compound & system & functional & theoretical gap of the thin slab with its surface states (before the step) [eV] & highest occupied level of the slab (before the step, relative to vacuum) [eV] & lowest unoccupied level of the slab (before the step, relative to vacuum) [eV] \\
\hline
α-cristobalite SiO2(101) at a hydroxyl coverage of 4.9 nm⁻² (one OH per silanol Si) & reaction O-Zr(NEtMe)3* + N2H4 → O-Zr(NEtMe)2(NHNH2)* + HNEtMe (co-reactant's ligand exchange; following O-H* + Zr(NEtMe)4 → O-Zr(NEtMe)3* + HNEtMe; the grafted Zr is bonded to one O and one OH of the surface), 1.63 nm² cell & HSE06-D3(BJ)//r²SCAN+rVV10 & 4.36 & -5.38 & -1.03 \\